DFT results

Calculations on β-Si$_{3}$N$_{4}$(0001) with 6.0 × 10¹⁴ F/cm² and 6.0 × 10¹⁴ NH/cm², after taking up 4.0 × 10¹⁴ HF/cm² (A = 1.50 nm² per surface cell) with r²SCAN+rVV10 (remark: a rebuilt layer, which a real surface needn't reach) yield a vacuum level shift relative to the unmodified surface, referenced to the electrostatic potential deep in the slab of -0.30 eV.
With r²SCAN+rVV10, we obtain for Si(111)(2×2) + 5.2 F/nm², adsorbed on the bare adatom–rest-atom surface (A = 1.53 nm² per surface cell) (remark: a rebuilt layer, which a real surface needn't reach; this method missed its lab check on level shifts) a vacuum level shift relative to the unmodified surface, referenced to the electrostatic potential deep in the slab of 0.83 eV.